1. W-site Ni in free-standing 2H-WSe₂ single layer: r2SCAN+rVV10 with spin–orbit coupling (remark: such values missed their lab check) E(+/0) - E_VBM -0.13 eV, E_CBM - E(+/0) 1.55 eV, defect level ε(+1/0) with respect to the vacuum level -5.22 eV, E(0/-) - E_VBM 0.88 eV, E_CBM - E(0/-) 0.53 eV, defect level ε(0/-1) with respect to the vacuum level -4.21 eV
2. baddeleyite-type HfO₂, nitrogen interstitial, net spin 0 μB at charge +3 and 1 μB at charge +2: DD-r2SCAN E(3+/2+) - E_VBM 1.19 eV, E_CBM - E(3+/2+) 5.39 eV